DFT results

formula & space group & case & functional & result \\
\hline
CoAu₂Ni₂ & I4mm & - & PET-OMat-S (machine-learned potential) & Hill-averaged shear modulus GH 52.09 GPa; Young's modulus (Voigt–Reuss–Hill average) 141.3 GPa; elastic stiffness constant C11 232.3 GPa; elastic stiffness constant C12 124.7 GPa; elastic stiffness constant C13 146.6 GPa; elastic stiffness constant C33 185.8 GPa \\
Sr₂RhPtSi₂ & P-4m2 & on the lattice of Sr2RhCoSi2 & r²SCAN & average nearest-neighbor distance 2.664 Å; average distance from the Pt site to its 4 nearest neighbors 2.406 Å \\
HfPtVS₆ & P-31c & - & rev-vdW-DF2 & net magnetic moment μ 0.11 μ_B/atom \\
Ta₂Pt₂GeSi & Pmc2₁ & - & HSE06 & mean density of states in a window of roughly ±0.4 eV centred on EF 0.388 states/eV per atom \\